We ran HISS on a Si dangling bond back-bonded to three C atoms near the Al$_2$O$_3$/4H-SiC(0001) interface (0.9 Å into the 4H-SiC from interface 1, the Si face, (0001), of 4H-SiC against Al2O3, total charge -1, reaction: among the atoms of Si-H + H in a bond of the channel, a step that breaks C-H, Si-H, O-Al and Al-O and forms Si-C, Si-H, O-Al, Al-O, Al-H, Al-O, O-Al and Al-H) (remark: one path at one site in one model; a more direct path may be much lower; more than one step, with one saddle converged; not checked against measurements) and found that its energy of the transition state relative to the neutral dangling bond alone, H2 in the gas and an electron at the conduction edge of 4H-SiC is 2.46 eV.